Calculated properties

| Crystal | Case | Theory | Remark | Calculated ⟨E⟩ − E_VBM of the Pb p gap level [eV] | Calculated lower bound of the Pb p defect band in the gap, referenced to the VB edge [eV] | Calculated upper edge of the Pb-p gap band vs. VBM [eV] | Pb p gap-state occupancy [%] | Pb-projected weight of the Pb p-derived gap state [%] |
|---|---|---|---|---|---|---|---|---|
| 3C-SiC (F-43m) containing 3.0×10²¹ cm⁻³ of substitutional Pb_C (6.25% of the C sublattice) | non-SOC calculation, ordered array of neutral impurities, host at its undoped r2SCAN lattice constants | r²SCAN | not checked against measurements; the doped cell is a semimetal; the valence band edge is ill-defined | 0.83 | 0.36 | 1.29 | 100 | 32 |